[RPBE on rescaled r2SCAN geometries] cubic AlNi [Pm-3m, #221], C bound to the Al vacancy (remark: not checked against measurements; the lone vacancy reconstructs, with one Ni atom moved from its own site to a site of Al): log10 of the vacancies per host atom needed to trap half of the C (100 °C) = -15.4, log10 of the vacancies per host atom needed to trap half of the C (400 °C) = -8.6, log10 of the vacancies per host atom needed to trap half of the C (800 °C) = -5.4
[DFT-r2SCAN] Rh [Fm-3m], C trapped at a vacancy (remark: not checked against measurements): log10 of the vacancies per host atom needed to trap half of the C (100 °C) = -7.8, log10 of the vacancies per host atom needed to trap half of the C (400 °C) = -4.7, log10 of the vacancies per host atom needed to trap half of the C (800 °C) = -3.2
[r2SCAN+rVV10 on rescaled r2SCAN geometries] cubic AlOs [Pm-3m, #221], C bound to the Al vacancy (remark: not checked against measurements; the lone vacancy reconstructs, with one Os atom moved from its own site to a site of Al): log10 of the vacancies per host atom needed to trap half of the C (100 °C) = -10.5, log10 of the vacancies per host atom needed to trap half of the C (400 °C) = -5.8, log10 of the vacancies per host atom needed to trap half of the C (800 °C) = -3.6
[r2SCAN+rVV10 on rescaled r2SCAN geometries] cubic W [Im-3m, #229], C–vacancy complex (remark: not checked against measurements): log10 of the vacancies per host atom needed to trap half of the C (100 °C) = -30.0, log10 of the vacancies per host atom needed to trap half of the C (400 °C) = -16.8, log10 of the vacancies per host atom needed to trap half of the C (800 °C) = -10.7
[r2SCAN+rVV10 on rescaled r2SCAN geometries] RhAl [Pm-3m], C trapped at a vacancy of Al (remark: not checked against measurements): log10 of the vacancies per host atom needed to trap half of the C (100 °C) = -9.2, log10 of the vacancies per host atom needed to trap half of the C (400 °C) = -5.5, log10 of the vacancies per host atom needed to trap half of the C (800 °C) = -3.8
[DFT-r2SCAN] cubic RuSi [Pm-3m, #221], C bound to the Si vacancy (remark: not checked against measurements): log10 of the vacancies per host atom needed to trap half of the C (100 °C) = -12.1, log10 of the vacancies per host atom needed to trap half of the C (400 °C) = -7.0, log10 of the vacancies per host atom needed to trap half of the C (800 °C) = -4.7
[DFT-r2SCAN] orthorhombic Ni2Si [Pnma, #62], C bound to the Ni vacancy, lowest in energy of the symmetry-distinct Ni sites (remark: not checked against measurements): log10 of the vacancies per host atom needed to trap half of the C (100 °C) = -6.1, log10 of the vacancies per host atom needed to trap half of the C (400 °C) = -3.8, log10 of the vacancies per host atom needed to trap half of the C (800 °C) = -2.8
[PBEsol on rescaled r2SCAN geometries] cubic Ni3Si [Pm-3m, #221], C bound to the Ni vacancy (remark: not checked against measurements): log10 of the vacancies per host atom needed to trap half of the C (100 °C) = -7.5, log10 of the vacancies per host atom needed to trap half of the C (400 °C) = -4.6, log10 of the vacancies per host atom needed to trap half of the C (800 °C) = -3.3
[PBEsol on rescaled r2SCAN geometries] cubic Al2Pt [Fm-3m, #225], C bound to the Al vacancy (remark: not checked against measurements; a lower, broken-up form of the interstitial isn't counted): log10 of the vacancies per host atom needed to trap half of the C (100 °C) = -18.0, log10 of the vacancies per host atom needed to trap half of the C (400 °C) = -10.4, log10 of the vacancies per host atom needed to trap half of the C (800 °C) = -6.9
[RPBE on rescaled r2SCAN geometries] orthorhombic SiTi [Pnma, #62], C bound to the Si vacancy (remark: not checked against measurements): log10 of the vacancies per host atom needed to trap half of the C (100 °C) = -30.1, log10 of the vacancies per host atom needed to trap half of the C (400 °C) = -17.1, log10 of the vacancies per host atom needed to trap half of the C (800 °C) = -11.1
[PBEsol on rescaled r2SCAN geometries] Ir [Fm-3m], C trapped at a vacancy (remark: not checked against measurements): log10 of the vacancies per host atom needed to trap half of the C (100 °C) = -16.2, log10 of the vacancies per host atom needed to trap half of the C (400 °C) = -9.4, log10 of the vacancies per host atom needed to trap half of the C (800 °C) = -6.2
[PBEsol on rescaled r2SCAN geometries] cubic CoSi [P2_13, #198], C bound to the Co vacancy (remark: not checked against measurements): log10 of the vacancies per host atom needed to trap half of the C (100 °C) = -11.6, log10 of the vacancies per host atom needed to trap half of the C (400 °C) = -6.8, log10 of the vacancies per host atom needed to trap half of the C (800 °C) = -4.5